{"compound": "delafossite copper gallium oxide", "system": "shear strain of +2.25% between the [1-100] and [0001] directions", "method": "PET-MAD-S 1.6 (machine-learned potential)", "strain energy [meV atom⁻¹]": 0.591, "shear stress component [GPa]": 0.783}
{"compound": "scheelite-type yttrium orthovanadate", "space_group": "#88", "system": "-1.5% axial strain in the [001] direction", "method": "GGA-PBEsol", "strain energy [meV atom⁻¹]": 1.476, "uniaxial stress σ (positive in tension) [GPa]": -2.585}
{"compound": "Ba3FeSn2O9", "space_group": "#164", "system": "+1.6% axial strain in the [11-20] direction", "method": "PET-OMat-S (machine-learned potential)", "strain energy [meV atom⁻¹]": 2.020, "uniaxial stress σ (positive in tension) [GPa]": 2.830}
{"compound": "CrPt5", "space_group": "#123", "system": "under biaxial strain of +1% in the (001) plane, other dimensions fixed", "method": "PET-OMat-S (machine-learned potential)", "strain energy [meV atom⁻¹]": 4.257, "mean in-plane stress (negative in compression) [GPa]": 4.532}
{"compound": "MnB4", "space_group": "Pnnm", "system": "+1.5% uniaxial strain along [100]", "method": "PET-OMat-S (machine-learned potential)", "strain energy [meV atom⁻¹]": 2.142, "uniaxial stress σ (positive in tension) [GPa]": 6.425}
{"compound": "CuIn2Bi", "space_group": "R3m", "system": "+1.2% biaxial strain in the (0001) plane", "method": "GGA-PBEsol", "remark": "doubtful", "strain energy [meV atom⁻¹]": 1.815}
{"compound": "SrSn3Ti4O12", "space_group": "#38", "system": "-1.5% axial strain along [010] at fixed cross-section", "method": "GGA-PBEsol", "strain energy [meV atom⁻¹]": 2.159, "uniaxial stress σ (positive in tension) [GPa]": -3.152}
{"compound": "ZrSnS2Se2", "space_group": "Cm", "system": "-1.5% biaxial strain in the (010) plane", "method": "r²SCAN", "strain energy [meV atom⁻¹]": 3.209, "mean in-plane stress (negative in compression) [GPa]": -1.296}
{"compound": "ordered CuIn0.25Ga0.25Al0.5S2", "space_group": "#38", "system": "-1% axial strain in the [100] direction", "method": "SevenNet-l3i5 (machine-learned potential)", "strain energy [meV atom⁻¹]": 0.525, "uniaxial stress σ (positive in tension) [GPa]": -0.859}
{"compound": "In6AlAs6P", "space_group": "#160", "system": "(0001)-plane biaxial strain: -2%", "method": "GGA-PBEsol", "strain energy [meV atom⁻¹]": 8.615, "mean in-plane stress (negative in compression) [GPa]": -2.603}
{"compound": "K3Na2AuO2Te", "space_group": "P-4m2", "system": "-2% biaxial strain in the (001) plane", "method": "MACE-MPA-0 (machine-learned potential)", "strain energy [meV atom⁻¹]": 3.627, "mean in-plane stress (negative in compression) [GPa]": -1.096}
{"compound": "ordered Ta0.5Nb0.5I3Br", "space_group": "#5", "system": "-1.5% axial strain in the [010] direction", "method": "rVV10", "strain energy [meV atom⁻¹]": 1.592, "uniaxial stress σ (positive in tension) [GPa]": -1.003}